Calculated properties

DFT-HSE06 predicts that strontium selenide (Sr₂Se₃) (space group I4₁md) (at 4 gigapascals) has a V/N of 26.0 Å³ per atom.
DFT-r2SCAN gives scandium tantalum oxide (ScTaO₄) (space group C2/m) a V/N of 13.7 Å³ per atom.
DFT-PBEsol gives rubidium yttrium telluride (RbYTe₂) (space group R3m) an electron band mass of 0.51 mₑ.
MACE-MPA-0 (machine-learned potential) predicts that In₅P₄Sb (space group Imm2) (under biaxial strain of -1.2% in the (100) plane) has a lowest optical-branch frequency at the BZ center (negative for an imaginary mode) of 42.26 cm-1.
DFT-PBEsol predicts that vacancy-ordered double perovskite Cs2HfBr6 (space group Fm-3m) (on the lattice of Cs2HfCl6) (remark: without LO-TO splitting) has a highest phonon wavenumber at q = 0 (without LO–TO splitting) of 211 cm-1.
HISS predicts that indium gold antimonide (In₂Au₃Sb₅) (space group R3m) has a theoretical band-gap energy of 0.00 eV.
DFT-HSE06 gives KBC (space group P6₃/mmc) a V/N of 11.5 Å³ per atom.
PET-OMat-S (machine-learned potential) predicts that AuPd2Sn (space group P3m1) has a V/N of 18.6 Å³ per atom.
OFR2 predicts that V3Rh2Pt (space group P4/mmm) has a density of states N(E) averaged over approximately EF ± 0.2 eV of 1.016 states/eV per atom.
MACE-MPA-0 (machine-learned potential) gives calcium palladium copper phosphide (Ca₂PdCuP₂) (space group P6̄m2) a Voigt–Reuss–Hill shear modulus of 36.68 GPa, a Hill-averaged Young's modulus of 94.24 GPa, a C11 of 155.6 GPa, a C12 of 70.75 GPa, a C13 of 44.40 GPa and a C33 of 78.24 GPa.
DFT-PBEsol gives sodium calcium lutetium hydride (NaCaLuH₆) (space group P6̄) (under biaxial strain of -1% in the (0001) plane) a static dielectric constant of 11.2.
r²SCAN+rVV10 gives nickel selenide (NiSe) (space group R3̄m) a lowest optical-branch frequency at the BZ center (negative for an imaginary mode) of 108.8 cm-1.